trigonal Ca₂GdO₃ (0001) [P3̄m1]
functional: r²SCAN
surface energy per unit area: 1.05 J/m^2

tetragonal Al₄Nb₂Sc (112) [I4/mmm]
functional: r²SCAN
surface energy per unit area: 1.85 J/m^2

rhombohedral Co₂FeSc (101̄7) [R3̄m]
functional: r²SCAN
surface energy per unit area: 2.32 J/m^2

monoclinic C₇Sc₅W₂ (111) [C2/m]
functional: r2SCAN+rVV10
surface energy per unit area: 1.80 J/m^2

Ba2YInTe5 [Cmc21], (061) surface
functional: r2SCAN+rVV10
remark: may be polar
surface energy per unit area: 0.54 J/m^2

Ag8BiGa7O16 [P1], (100) surface
functional: r²SCAN
surface energy per unit area: 0.81 J/m^2

tetragonal Fe₅Ga₂Si (100) [P4/mmm]
functional: r²SCAN
surface energy per unit area: 1.45 J/m^2

YMgCo2Ni2 [Imm2], (112) surface
functional: r²SCAN
surface energy per unit area: 1.87 J/m^2

orthorhombic Cs₂LiO₄V (010) [Cmc2₁]
functional: r²SCAN
surface energy per unit area: 0.16 J/m^2

tetragonal CrNb₄Si₃ (310) [I4/mcm]
functional: r²SCAN
surface energy per unit area: 2.59 J/m^2

orthorhombic Si₄W₃Zr₂ (101) [Pnma]
functional: r²SCAN
surface energy per unit area: 2.07 J/m^2

orthorhombic Cu₂MgS₃SeSi (110) [Pmn2₁]
functional: r²SCAN
surface energy per unit area: 0.34 J/m^2

CaSb2O6 [P42/mnm], (110) surface
functional: r2SCAN+rVV10
surface energy per unit area: 1.29 J/m^2

orthorhombic Ni₆TiZn₅ (021) [Cmmm], spin-unpolarized
functional: r²SCAN
surface energy per unit area: 1.65 J/m^2

monoclinic Ge₄Ti₃Zr₂ (102) [P2₁/c]
functional: r²SCAN
surface energy per unit area: 1.91 J/m^2

Co3Ru4 [R-3m], (10-10) surface
functional: r²SCAN
surface energy per unit area: 2.32 J/m^2